[r²SCAN] hexagonal Al3Au2CuHf3 in P-62m: Hf 5d electron count per atom (filled states) = 3.1, centroid of the occupied Hf 5d PDOS (E_F = 0) = -2.75 eV, Cu 3d electron count per atom (filled states) = 9.6, centroid of the occupied Cu 3d PDOS (E_F = 0) = -4.42 eV, Au 5d electron count per atom (filled states) = 9.4, centroid of the occupied Au 5d PDOS (E_F = 0) = -6.18 eV
[r²SCAN] monoclinic Mn2Y2GeSiC in Cm: Y 4d electron count per atom (filled states) = 2.1, Mn 3d electron count per atom (filled states) = 5.7, centroid of the occupied Mn 3d PDOS (E_F = 0) = -2.84 eV, Ge 4s electron count per atom (filled states) = 1.4, centroid of the occupied Ge 4s PDOS (E_F = 0) = -9.27 eV, Ge 4p electron count per atom (filled states) = 3.2
[r²SCAN] tetragonal NbNaRb2OF5 in I4mm: Rb 4p electron count per atom (filled states) = 6.0, DOS-weighted average of E − E_VBM over occupied Rb 4p states = -11.97 eV, Nb 4d electron count per atom (filled states) = 2.7, DOS-weighted average of E − E_VBM over occupied Nb 4d states = -4.89 eV, O 2p electron count per atom (filled states) = 4.8, DOS-weighted average of E − E_VBM over occupied O 2p states = -4.68 eV
[r²SCAN] tetragonal MgPrSi2 in I41/amd: Pr 5d electron count per atom (filled states) = 2.5, centroid of the occupied Pr 5d PDOS (E_F = 0) = -2.53 eV, Si 3p electron count per atom (filled states) = 3.1, centroid of the occupied Si 3p PDOS (E_F = 0) = -3.45 eV